DFT results

Within HSE, the (101) NaTlO₂ surface (I4₁/amd, No. 141) (12.8 Å film) is found to have a theoretical E_gap of 2.13 eV. The (110) surface of Cs2LiFeCl6 (Fm-3m) (14.1 Å film) was studied in HSE12s (remark: not the ground state), where its theoretical E_gap equals 3.25 eV. Within TASK, the (001) FeSeS surface (P2₁3, No. 198) (11.0 Å film) (remark: doubtful: the result may owe much to the strain of another method's geometry) is found to have a theoretical E_gap of 1.16 eV. MnRhAs (P63mc) was studied in HSE, where its theoretical E_gap equals 0.00 eV. ZrNbFe2AsP (Pmn21) was studied in r²SCAN, where its theoretical E_gap equals 0.00 eV. the (112̄0) ZrCuSn surface (P6₃mc, No. 186) (4.4 Å film) was studied in HSE, where its theoretical E_gap equals 0.00 eV. Experiment gives bulk HfO2 (monoclinic, P21/c) a band gap of 5.7 eV. Within HSE12, the (110) baddeleyite-type hafnium oxide surface (3.6 Å film) is found to have a theoretical E_gap of 5.92 eV. Cs₂ZnSnTe₄ (I4̄2m, No. 121) was studied in HSE, where its theoretical E_gap equals 1.70 eV. A thin film exposing the (101̄1) face of Ba₂Sr₇ (about 10 Å thick ({811} on the underlying cubic axes)) was studied in HSE, where its theoretical E_gap equals 0.00 eV. MgHf₅Ir₆ (Immm, No. 71) was studied in r²SCAN, where its theoretical E_gap equals 0.00 eV. Within GGA-PBEsol, the (110) Ge₂SbTe₄ surface (C2/m, No. 12) (11.6 Å film) is found to have a theoretical E_gap of 0.00 eV. A sheet of WVS4 (Pmma) (1 layer) was studied in PBEsol+DMFT, where its theoretical E_gap equals 0.00 eV. Within TASK, BiSbOS₂ (Cmc2₁, No. 36) is found to have a theoretical E_gap of 1.68 eV. the (100) ordered BaSe₀.₈Te₀.₂ surface (Immm, No. 71) (7.0 Å film) was studied in r²SCAN, where its theoretical E_gap equals 1.39 eV. Cr₃N (P6₃22, No. 182) was studied in HSE12s, where its theoretical E_gap equals 0.00 eV. Within PBE0@PBE, the (010) RbK₂Cl₃ surface (Immm, No. 71) (9.5 Å film) is found to have a theoretical E_gap of 6.84 eV. A sheet of AsSeCl (P3m1) (1 layer) was studied in r2SCAN+D3(BJ), where its theoretical E_gap equals 1.75 eV. Within r²SCAN, TaNbC (P3m1) is found to have a theoretical E_gap of 0.00 eV. The (10-10) surface of NiPbF6 (R-3) (6.0 Å film) was studied in r2SCAN+rVV10, where its theoretical E_gap equals 1.40 eV. Within GGA-PBEsol, PtCu (I41/amd) is found to have a theoretical E_gap of 0.00 eV. A nanosheet of Hf₃Zr₂S₄Se₆ (Cm, No. 8) (2 layers) was studied in HSE06+D3, where its theoretical E_gap equals 1.35 eV. Within GGA-PBEsol, the (110) RbK₂H₂F surface (I4/mmm, No. 139) (11.2 Å film) is found to have a theoretical E_gap of 2.88 eV. Ti3Co2Au3 (P-62m) was studied in LDA, where its theoretical E_gap equals 0.00 eV. HfZrCSb (P3̄m1, No. 164) was studied in HSE, where its theoretical E_gap equals 0.00 eV.